| crystal | system | method | remark | result |
|---|---|---|---|---|
| amorphous SiO2 with 4.1 OH per nm² | reaction O-H* + Ir(MeCp)(chd) → O-Ir(chd)* + MeCpH (Ir(MeCp)(chd) = (1,3-cyclohexadiene)(methylcyclopentadienyl)iridium) at a full inhibitor layer of (dimethylamino)trimethylsilane (bound by SiMe3(NMe2) + H* → SiC3H9* + C2H7N; 2.8 per nm²), less one molecule per cell,, 1.45 nm² cell, gas at 10 Pa | transition-state theory on rev-vdW-DF2//r2SCAN+rVV10 | not checked against measurements; one patch of a glass that a learned potential made; the slab has a lower form; with estimated vibrations | log10(net TOF / s⁻¹) at 150 °C, without competing reactions -16.4; log10(net TOF / s⁻¹) at 250 °C, without competing reactions -13.5; log10(net TOF / s⁻¹) at 350 °C, without competing reactions -11.4 |
| bare Ru(0001) | reaction [C6H6N]* + HfCp2Me2 → Me* + [C6H6N]Hf(C5H5)2Me* (HfCp2Me2 = bis(cyclopentadienyl)dimethylhafnium) at a full inhibitor layer of aniline (bound by aniline → C6H6N* + ½ H2; 1.9 per nm²), less one molecule per cell,, 1.57 nm² cell, gas at 10 Pa | transition-state theory on rev-vdW-DF2//r2SCAN+rVV10 | not checked against measurements; from a constrained structure, not a true saddle; with estimated vibrations | log10 of the rate constant from the adsorbed state in s⁻¹ at 250 °C 5.7 |
| amorphous HfO2 surface with OH groups at a density of 6.7 nm⁻², following the adsorption step Ru(PhEt)(Et-chd) + O-H* → O-Ru(PhEt)(Et-chd·H)* | reaction Ru(PhEt)(Et-chd·H)* + H2 → Ru(Et-chd·H)(H2)* + PhEt (with further changes of bonds), in-plane cell area 1.19 nm² | r2SCAN+rVV10 | not checked against measurements; one patch of a glass that a learned potential made; other bonds change too; the precursor's own reaction is doubtful | reaction energy from the separated reactants to the adsorbed products -0.09 eV; reaction energy including product desorption, relative to the separated reactants 0.01 eV; energy required to desorb the gaseous product 0.11 eV |
| bare Rh(111) surface | reaction HfCl4 → HfCl3* + Cl* at a full inhibitor layer of butanethiol (bound by BuSH → C4H9S* + ½ H2; 7.0 per nm²), less one molecule per cell,, 0.99 nm² supercell, gas pressure 10 Pa | transition-state theory on r2SCAN+rVV10 | not checked against measurements; from a constrained structure, not a true saddle; r2SCAN+rVV10's magnetism here may be an artefact; the inhibitors move aside, over an unknown barrier; the reference layer relaxed to a lower form; the top may be a constrained point on the way into the layer; with estimated vibrations | log10 of the pre-exponential factor for the reaction from the adsorbed state in s⁻¹ at 250 °C 12.5; log10 of the rate constant from the adsorbed state in s⁻¹ at 250 °C -16.6 |
| F-covered TiN(111) with all sites of the next N plane occupied by F | reaction F* + Hf(NEtMe)4 → NEtMe* + HfF(NEtMe)3 (Hf(NEtMe)4 = tetrakis(ethylmethylamido)hafnium), in-plane cell area 0.93 nm² | RPBE//r2SCAN+rVV10 | not checked against measurements | reaction energy from the separated reactants to the adsorbed products 2.00 eV; reaction energy including product desorption, relative to the separated reactants 1.15 eV; energy required to desorb the gaseous product -0.84 eV |
| bare Cu(111) surface | reaction Ru(tmm)(CO)3 → Ru(CO)3* + tmm* (Ru(tmm)(CO)3 = tricarbonyl(trimethylenemethane)ruthenium) at a full inhibitor layer of butanoic acid (bound by nPrCOOH → C4H7O2* + ½ H2; 6.1 per nm²), in-plane cell area 1.48 nm² | rev-vdW-DF2//r2SCAN+rVV10 | not checked against measurements; a surface atom is drawn up, over an unknown barrier; from a constrained structure, not a true saddle; its electronic state is in doubt; the inhibitors move aside, over an unknown barrier | transition-state energy referenced to the reactants at infinite separation 3.29 eV; activation energy from the adsorbed state 3.62 eV; shift of the transition-state energy by the inhibitor, inhibited less uninhibited surface, each at its best site 3.29 eV |
| bare W(110) | reaction [C4H9S]* + AlCl3 → Cl* + [C4H9S]AlCl2* at a full inhibitor layer of butanethiol (bound by BuSH → C4H9S* + ½ H2; 6.1 per nm²), less one molecule per cell,, 1.48 nm² cell, gas at 10 Pa | transition-state theory on optB88-vdW//r2SCAN+rVV10 | not checked against measurements; from a constrained structure, not a true saddle; other bonds change too; the reference layer relaxed to a lower form; the top may be a constrained point on the way into the layer; with estimated vibrations | log10(net TOF / s⁻¹) at 150 °C, without competing reactions -0.3; log10(net TOF / s⁻¹) at 250 °C, without competing reactions -0.6; log10(net TOF / s⁻¹) at 350 °C, without competing reactions -2.4 |
| pristine NiAl(110) | reaction MoOCl4 → MoCl4* + O*, in-plane cell area 0.92 nm² | optB88-vdW//r2SCAN+rVV10 | r2SCAN+rVV10 missed its lab check on barriers; a higher saddle may lie on the way | activation energy from the adsorbed state 0.43 eV; transition-state energy referenced to the reactants at infinite separation -2.51 eV |
| amorphous Si3N4 with surface densities of 4.3 NH2 and 4.3 NH per nm² | reaction Ru(tmm)(CO)3 → Ru(tmm)(CO)2* + CO (Ru(tmm)(CO)3 = tricarbonyl(trimethylenemethane)ruthenium) at a full inhibitor layer of pinacolborane (bound by HBpin + H* → BC6H12O2* + H2; 1.7 per nm²), less one molecule per cell,, in-plane cell area 1.16 nm² | r2SCAN+rVV10 | not checked against measurements; its edge-sharing tetrahedra may be unusually reactive; one patch of a glass that a learned potential made; the slab has a lower form | reaction energy from the separated reactants to the adsorbed products 0.03 eV; reaction energy including product desorption, relative to the separated reactants 0.38 eV |